Within r²SCAN, YRh2Zn (Fm-3m) is found to have a Fermi-level DOS projected onto Y 4d orbitals (per eV per Y atom) of 0.38, a Fermi-level DOS projected onto Rh 4d orbitals (per eV per Rh atom) of 0.57 and a Fermi-level DOS projected onto Zn 3d orbitals (per eV per Zn atom) of 0.007.
cubic Al20V2Th (#227) was studied in r²SCAN, where its Fermi-level DOS projected onto Th 6d orbitals (per eV per Th atom) equals 0.40, its Fermi-level DOS projected onto Th 5f orbitals (per eV per Th atom) equals 0.48, its Fermi-level DOS projected onto V 3d orbitals (per eV per V atom) equals 0.86 and its Fermi-level DOS projected onto Al 3p orbitals (per eV per Al atom) equals 0.17.
Within r²SCAN, Eu2Pt3CuSi4 (P-4m2) is found to have a Fermi-level DOS projected onto Eu 5d orbitals (per eV per Eu atom) of 0.47, a Fermi-level DOS projected onto Eu 4f orbitals (per eV per Eu atom) of 1.27, a Fermi-level DOS projected onto Pt 5d orbitals (per eV per Pt atom) of 0.24, a Fermi-level DOS projected onto Cu 3d orbitals (per eV per Cu atom) of 0.14 and a Fermi-level DOS projected onto Si 3p orbitals (per eV per Si atom) of 0.37.
monoclinic Au3AgPt (#15) was studied in r²SCAN, where its Fermi-level DOS projected onto Pt 5d orbitals (per eV per Pt atom) equals 0.38, its Fermi-level DOS projected onto Ag 4d orbitals (per eV per Ag atom) equals 0.046 and its Fermi-level DOS projected onto Au 5d orbitals (per eV per Au atom) equals 0.094.
Within r²SCAN, monoclinic In2Au8Si (#8) is found to have a Fermi-level DOS projected onto Au 5d orbitals (per eV per Au atom) of 0.083, a Fermi-level DOS projected onto In 5s orbitals (per eV per In atom) of 0.12, a Fermi-level DOS projected onto In 5p orbitals (per eV per In atom) of 0.37 and a Fermi-level DOS projected onto Si 3p orbitals (per eV per Si atom) of 0.31.
Within r²SCAN, monoclinic BiPd8Fe2 (#12) is found to have a Fermi-level DOS projected onto Fe 3d orbitals (per eV per Fe atom) of 0.84, a Fermi-level DOS projected onto Pd 4d orbitals (per eV per Pd atom) of 0.31, a Fermi-level DOS projected onto Bi 6s orbitals (per eV per Bi atom) of 0.089 and a Fermi-level DOS projected onto Bi 6p orbitals (per eV per Bi atom) of 0.40.
Within r²SCAN, hexagonal Zn6Sr2Si3 (#189) is found to have a Fermi-level DOS projected onto Sr 4d orbitals (per eV per Sr atom) of 0.42, a Fermi-level DOS projected onto Zn 3d orbitals (per eV per Zn atom) of 0.006 and a Fermi-level DOS projected onto Si 3p orbitals (per eV per Si atom) of 0.15.
Within r²SCAN, orthorhombic Sn4Pd4La3 (#71) is found to have a Fermi-level DOS projected onto La 5d orbitals (per eV per La atom) of 0.88, a Fermi-level DOS projected onto La 4f orbitals (per eV per La atom) of 0.12, a Fermi-level DOS projected onto Pd 4d orbitals (per eV per Pd atom) of 0.18, a Fermi-level DOS projected onto Sn 5s orbitals (per eV per Sn atom) of 0.069 and a Fermi-level DOS projected onto Sn 5p orbitals (per eV per Sn atom) of 0.42.
Within r²SCAN, La2ScPt4Ge3 (P-4m2) is found to have a Fermi-level DOS projected onto La 5d orbitals (per eV per La atom) of 1.07, a Fermi-level DOS projected onto La 4f orbitals (per eV per La atom) of 0.12, a Fermi-level DOS projected onto Sc 3d orbitals (per eV per Sc atom) of 1.16, a Fermi-level DOS projected onto Pt 5d orbitals (per eV per Pt atom) of 0.43, a Fermi-level DOS projected onto Ge 4s orbitals (per eV per Ge atom) of 0.043 and a Fermi-level DOS projected onto Ge 4p orbitals (per eV per Ge atom) of 0.54.
Within r²SCAN, tetragonal ZnCu4Ca2Si3 (#115) is found to have a Fermi-level DOS projected onto Ca 3d orbitals (per eV per Ca atom) of 0.46, a Fermi-level DOS projected onto Cu 3d orbitals (per eV per Cu atom) of 0.12, a Fermi-level DOS projected onto Zn 3d orbitals (per eV per Zn atom) of 0.009 and a Fermi-level DOS projected onto Si 3p orbitals (per eV per Si atom) of 0.48.
Within r2SCAN+rVV10, orthorhombic SnLa2Sb (#63) is found to have a Fermi-level DOS projected onto La 5d orbitals (per eV per La atom) of 0.68, a Fermi-level DOS projected onto La 4f orbitals (per eV per La atom) of 0.043, a Fermi-level DOS projected onto Sn 5s orbitals (per eV per Sn atom) of 0.004, a Fermi-level DOS projected onto Sn 5p orbitals (per eV per Sn atom) of 0.41, a Fermi-level DOS projected onto Sb 5s orbitals (per eV per Sb atom) of 0.001 and a Fermi-level DOS projected onto Sb 5p orbitals (per eV per Sb atom) of 0.058.
Within r²SCAN, orthorhombic Pd5Ba2Si4 (#69) is found to have a Fermi-level DOS projected onto Ba 5d orbitals (per eV per Ba atom) of 0.46, a Fermi-level DOS projected onto Pd 4d orbitals (per eV per Pd atom) of 0.24 and a Fermi-level DOS projected onto Si 3p orbitals (per eV per Si atom) of 0.48.
tetragonal HfCaSb (#129) was studied in r2SCAN+rVV10, where its Fermi-level DOS projected onto Ca 3d orbitals (per eV per Ca atom) equals 0.10, its Fermi-level DOS projected onto Hf 5d orbitals (per eV per Hf atom) equals 0.64, its Fermi-level DOS projected onto Sb 5s orbitals (per eV per Sb atom) equals 0.004 and its Fermi-level DOS projected onto Sb 5p orbitals (per eV per Sb atom) equals 0.041.
Within r²SCAN, MgNb3Ir4 (P4/mmm) is found to have a Fermi-level DOS projected onto Nb 4d orbitals (per eV per Nb atom) of 1.18 and a Fermi-level DOS projected onto Ir 5d orbitals (per eV per Ir atom) of 0.52.
orthorhombic GaMg2Ca5 (#55) was studied in r²SCAN, where its Fermi-level DOS projected onto Ca 3d orbitals (per eV per Ca atom) equals 0.64, its Fermi-level DOS projected onto Ga 4s orbitals (per eV per Ga atom) equals 0.019 and its Fermi-level DOS projected onto Ga 4p orbitals (per eV per Ga atom) equals 0.72.
cubic GaAuV6 (#200) was studied in r²SCAN, where its Fermi-level DOS projected onto V 3d orbitals (per eV per V atom) equals 1.31, its Fermi-level DOS projected onto Au 5d orbitals (per eV per Au atom) equals 0.24, its Fermi-level DOS projected onto Ga 4s orbitals (per eV per Ga atom) equals 0.022 and its Fermi-level DOS projected onto Ga 4p orbitals (per eV per Ga atom) equals 0.24.
Within r2SCAN+rVV10, tetragonal IrBa2NSe (#123) is found to have a Fermi-level DOS projected onto Ba 5d orbitals (per eV per Ba atom) of 0.062, a Fermi-level DOS projected onto Ir 5d orbitals (per eV per Ir atom) of 0.36, a Fermi-level DOS projected onto N 2p orbitals (per eV per N atom) of 0.20 and a Fermi-level DOS projected onto Se 4p orbitals (per eV per Se atom) of 0.021.
orthorhombic AlAu6Sc5 (#71) was studied in r²SCAN, where its Fermi-level DOS projected onto Sc 3d orbitals (per eV per Sc atom) equals 0.76, its Fermi-level DOS projected onto Au 5d orbitals (per eV per Au atom) equals 0.082 and its Fermi-level DOS projected onto Al 3p orbitals (per eV per Al atom) equals 0.48.
Within r2SCAN+rVV10, Bi4InTe7 (P-3m1) is found to have a Fermi-level DOS projected onto Bi 6s orbitals (per eV per Bi atom) of 0.022, a Fermi-level DOS projected onto Bi 6p orbitals (per eV per Bi atom) of 0.13, a Fermi-level DOS projected onto In 5s orbitals (per eV per In atom) of 0.99, a Fermi-level DOS projected onto In 5p orbitals (per eV per In atom) of 0.017, a Fermi-level DOS projected onto Te 5s orbitals (per eV per Te atom) of 0.006 and a Fermi-level DOS projected onto Te 5p orbitals (per eV per Te atom) of 0.31.
hexagonal Rh4Mg12Ca3 (#194) was studied in r²SCAN, where its Fermi-level DOS projected onto Ca 3d orbitals (per eV per Ca atom) equals 0.56 and its Fermi-level DOS projected onto Rh 4d orbitals (per eV per Rh atom) equals 0.42.
orthorhombic Nb5Ti5Si6 (#38) was studied in r²SCAN, where its Fermi-level DOS projected onto Ti 3d orbitals (per eV per Ti atom) equals 0.98, its Fermi-level DOS projected onto Nb 4d orbitals (per eV per Nb atom) equals 1.00 and its Fermi-level DOS projected onto Si 3p orbitals (per eV per Si atom) equals 0.091.
Within r²SCAN, Ba2Ga3Si2 (C2/m) is found to have a Fermi-level DOS projected onto Ba 5d orbitals (per eV per Ba atom) of 0.52, a Fermi-level DOS projected onto Ga 4s orbitals (per eV per Ga atom) of 0.059, a Fermi-level DOS projected onto Ga 4p orbitals (per eV per Ga atom) of 0.34 and a Fermi-level DOS projected onto Si 3p orbitals (per eV per Si atom) of 0.23.
orthorhombic Al5Pt2La (#71) was studied in r²SCAN, where its Fermi-level DOS projected onto La 5d orbitals (per eV per La atom) equals 0.39, its Fermi-level DOS projected onto La 4f orbitals (per eV per La atom) equals 0.10, its Fermi-level DOS projected onto Pt 5d orbitals (per eV per Pt atom) equals 0.14 and its Fermi-level DOS projected onto Al 3p orbitals (per eV per Al atom) equals 0.20.
Within r2SCAN+U, A-site-ordered perovskite Mn4Cu3YO12 (#204) is found to have a Fermi-level DOS projected onto Y 4d orbitals (per eV per Y atom) of 0.009, a Fermi-level DOS projected onto Cu 3d orbitals (per eV per Cu atom) of 0.10, a Fermi-level DOS projected onto Mn 3d orbitals (per eV per Mn atom) of 0.43 and a Fermi-level DOS projected onto O 2p orbitals (per eV per O atom) of 0.083.